| crystal | symmetry | system | functional | remark | result |
|---|---|---|---|---|---|
| MoNi8 | I4/mmm | - | r²SCAN | - | mean density of states in a window of roughly ±0.2 eV centred on E_F 1.200 states/eV per atom |
| Ca₃Mg₂Au₃ | P3̄1m | Vac_{Ca}⁰, simulation box of 48 atoms | PBEsol | - | mean density of states in a window of roughly ±0.4 eV centred on E_F 0.522 states/eV per atom |
| (1 1 0)-oriented Bi₂OSF₂ surface | Pmc2₁ | d_slab = 10.3 Å | HSE06 | doubtful: it includes the strain energy of another functional's geometry | surface energy σ 0.29 J/m2 |
| Ga5PAs3Sb | Imm2 | - | PBEsol | doubtful: the gap is so narrow that the bands may be inverted | hole conductivity effective mass (directional harmonic mean) 0.064 m₀ |
| PtB | R-3m | Cl substituting for B, 1 in 14 | HSE06 | - | mean density of states in a window of roughly ±0.4 eV centred on E_F 0.167 states/eV per atom |
| NaAgV₂O₄F₄ | P2/c | Cuᵢ⁰, 48-atom supercell, referenced to the pure elements | PBEsol | - | formation energy 1.53 eV |
| ZrNbGa | P4/nmm | neutral Nb vacancy, 24-atom cell, from the pure elements | PBEsol | - | formation energy 2.53 eV |
| (1 0 0)-oriented ordered Ba₀.₅Ca₀.₅Te₂ surface | P4/nbm | d_slab = 10.3 Å | r2SCAN+D3(BJ)-ATM | - | CBM depth below vacuum 3.58 eV |